Simulation summary

formula & space group & system & method & remark & ω$_{max}$(Γ) [cm⁻¹] \\
\hline
LaHfNbO$_6$ & P$\bar{3}$1c, no. 163 & +1% (0001) biaxial strain & r²SCAN+D3(BJ)-ATM & without LO-TO splitting & 715 \\
Na$_2$Li$_2$SnO$_4$ & C2/m, no. 12 & - & DFT (PBEsol) & without LO-TO splitting & 586 \\
In$_3$Al$_3$NP$_5$ & P3m1, no. 156 & at a pressure of 4.5 GPa & DFT (r2SCAN) & without LO-TO splitting & 548 \\
CaPd$_3$B & P4mm, no. 99 & sheared by +4.5% between the [001] and [110] axes & PET-OMat-S (machine-learned potential) & without LO-TO splitting & 470 \\
HfSnS$_2$Se$_2$ & Cm, no. 8 & uniaxial strain ε = -4.5% along [001] & rVV10 & without LO-TO splitting & 306 \\
As2S3 & Pmn21 & on the lattice of P2S3 & PET-MAD-S 1.6+D3(BJ) (machine-learned potential) & without LO-TO splitting & 391 \\
Sr$_2$Cu$_2$NiO$_2$Se$_2$ & I4/mmm, no. 139 & - & DFT (PBEsol) & without LO-TO splitting & 508 \\
WMoSiGe$_3$ & Cm, no. 8 & uniaxial strain ε = +1% along [100] & DFT (PBEsol) & without LO-TO splitting & 345 \\
MnCu$_2$Ga & Fm$\bar{3}$m, no. 225 & - & PET-OMat-S (machine-learned potential) & without LO-TO splitting & 222 \\
chalcopyrite CuInTe$_2$ & - & sheared by +1.8% between the [110] and [001] axes & DFT (PBEsol) & without LO-TO splitting & 180 \\
AgZn$_2$InO$_4$ & I$\bar{4}$2m, no. 121 & uniaxial strain ε = -1% along [110] & DFT (PBEsol) & without LO-TO splitting & 555 \\
ZrAg$_2$Au & I4/mmm, no. 139 & - & hybrid DFT (HSE06) & without LO-TO splitting & 190 \\
BaLa$_2$Co & R3m, no. 160 & - & DFT (PBEsol) & without LO-TO splitting & 151 \\
InGa2AlSb4 & I-4 & - & DFT (PBEsol) & without LO-TO splitting & 298 \\
Sc$_2$FeCuCo$_4$C$_2$ & I4/mmm, no. 139 & at a pressure of 2 GPa & DFT (r2SCAN) & without LO-TO splitting & 716 \\
NiZn$_5$ & R32, no. 155 & - & SevenNet-l3i5 (machine-learned potential) & without LO-TO splitting & 222 \\
ZrMo$_2$N & P4/nmm, no. 129 & - & DFT (r2SCAN) & doubtful; without LO-TO splitting & 554 \\
Ti$_4$PAsBiSb & P2/m, no. 10 & -1.5% (001) biaxial strain & DFT (PBEsol) & without LO-TO splitting & 456 \\
Ta3Cu2 & I4/mmm & - & HISS & without LO-TO splitting & 207 \\
Sc$_4$S & R$\bar{3}$m, no. 166 & - & DFT-LDA & without LO-TO splitting & 378 \\
SrAuCuGe$_2$ & I$\bar{4}$m2, no. 119 & +0.75% (001) biaxial strain & PET-OMat-S (machine-learned potential) & without LO-TO splitting & 202 \\
Ba$_2$TlNbO$_6$ & Fm$\bar{3}$m, no. 225 & - & hybrid DFT (HSE06) & without LO-TO splitting & 809 \\
CaNiSe$_2$ & Cmcm, no. 63 & - & DFT (r2SCAN) & without LO-TO splitting & 316 \\
VTaP2 & P-3m1 & - & DFT (PBEsol) & without LO-TO splitting & 420 \\